YScN2 (yttrium scandium nitride) (P4/mmm, no. 123), (110)-oriented surface, 11.8 Å film / DFT-LDA / electron affinity χ 3.5 eV